DFT results

Q: What does r2SCAN+D3(BJ) give for a (0 1 0)-oriented surface of ordered BeHg<sub>0.5</sub>Zn<sub>0.5</sub>Se<sub>2</sub> in Cm, monoclinic (9.7 Å thin film)?
A: The surface energy per unit area is 0.40 J/m2.

Q: What does LDA give for Ga<sub>3</sub>Co<sub>2</sub>FeZr<sub>3</sub> in P-62m, hexagonal?
A: The electronic density of states near the Fermi level (within about 0.4 eV) is 0.793 states/eV per atom, the near-E<sub>F</sub> spin polarization is -1.01 % and the maximum atom-resolved spin moment is 0.505 μ_B.

Q: What does HSE06 give for a (1 1 0)-oriented surface of CrKCs<sub>2</sub>Br<sub>6</sub> in Fm-3m, cubic (15.7 Å thin film)?
A: The average nearest-neighbor distance is 2.829 Å, the z<sub>max</sub> − z<sub>min</sub> of the slab's atomic positions is 15.21 Å and the min. internuclear distance is 2.465 Å.

Q: What does LDA give for V3Al in Pm-3n?
A: The electronic density of states near the Fermi level (within about 0.4 eV) is 1.531 states/eV per atom.

Task: estimate the HSE12 result for a neutral aluminum vacancy defect (VAl) (site 5 of 5) in ordered AlAs<sub>0.8</sub>Sb<sub>0.2</sub> in Cm, monoclinic (50-atom supercell) (remark: doubtful).
Answer: calculated widest band gap in the vicinity of the Fermi level 0.904 eV and net spin magnetic moment per cell 3 μ_B

Q: What does HSE12s give for neutral antisite tin on the palladium sublattice (SnPd) in Sn<sub>2</sub>Au<sub>2</sub>Pd in C2/c, monoclinic (30-atom supercell)?
A: The electronic density of states near the Fermi level (within about 0.4 eV) is 0.303 states/eV per atom.

Task: estimate the SevenNet-l3i5 (machine-learned potential) result for fluorine substituting for oxygen (FO) (next to 2 Cd, 1 Ga and 1 In) in GaInCdO<sub>4</sub> in Cm, monoclinic (1-in-16 replacement).
Answer: energy of substitution -1.11 eV

Task: estimate the MACE-MPA-0 (machine-learned potential) result for Hf substituting for Ta in Ta2WMo2Si3 in C2/c (1 in 8).
Answer: energy of substitution -0.39 eV

Task: estimate the r2SCAN+rVV10 result for silver substituting for copper (AgCu) in stannite CCdTS in I-42m, tetragonal (1-in-8 replacement).
Answer: calculated widest band gap in the vicinity of the Fermi level 0.408 eV and calculated energy of the lowest unoccupied state relative to the highest occupied state 0.302 eV
As measured, undoped Cu2CdSnS4 (stannite, I-42m) has a band gap of 1.24 eV (300 K, direct, average or recommended value).

Q: What does PBEsol+DMFT give for a 2D sheet of VTe<sub>5</sub> in Cmcm, orthorhombic (1-layer-thick film)?
A: The largest screened d-shell local moment in the paramagnetic phase is 1.457 μ_B and the max. instantaneous d moment is 2.168 μ_B.

Q: What does r2SCAN+D3(BJ) give for Zr<sub>4</sub>N<sub>3</sub> in I4/mmm, tetragonal?
A: The heat of formation is -1.75 eV atom⁻¹.

Q: What does rev-vdW-DF2 give for platinum substituting for palladium (PtPd) (site 3 of 3) in Zn<sub>6</sub>Pd<sub>5</sub> in C2/m, monoclinic (1-in-15 replacement)?
A: The electronic density of states near the Fermi level (within about 0.4 eV) is 0.308 states/eV per atom.